Compound & Symmetry & Case & Theory & S at carrier concentration 1e+18 cm⁻³ and T = 900 K [μV K⁻¹] & S at carrier concentration 1e+19 cm⁻³ and T = 900 K [μV K⁻¹] & S at carrier concentration 1e+20 cm⁻³ and T = 900 K [μV K⁻¹] & S at carrier concentration 1e+21 cm⁻³ and T = 900 K [μV K⁻¹] \\
\hline
orthorhombic Ag$_4$Bi$_2$O$_5$ & Pnna, No. 52 & hole transport & r2SCAN + spin-orbit coupling & 801 & 602 & 404 & 207 \\
MgZnTe2 & Cm & holes & r2SCAN + spin-orbit coupling & 654 & 457 & 264 & 99 \\